Calculated properties

| formula | symmetry | functional | remark | result |
|---|---|---|---|---|
| Ba3InO | Pm-3m, no. 221 | PET-OMAD-S (machine-learned potential) | - | longitudinal wave velocity of the polycrystalline aggregate 3.105 km/s; polycrystalline shear wave velocity 1.673 km/s; Debye temperature from elastic constants 174.9 K |
| chalcopyrite copper gallium sulfide | - | DFT (LDA) | - | ΔH_f -0.70 eV per atom |
| TiCuAu | I4mm | DFT (PBEsol) | - | magnetic moment 0.10 μB per atom |
| SrZrAu2 | P4/mmm | DFT (PBEsol) | without LO-TO splitting | highest-frequency Γ mode without LO–TO splitting 157 cm^-1 |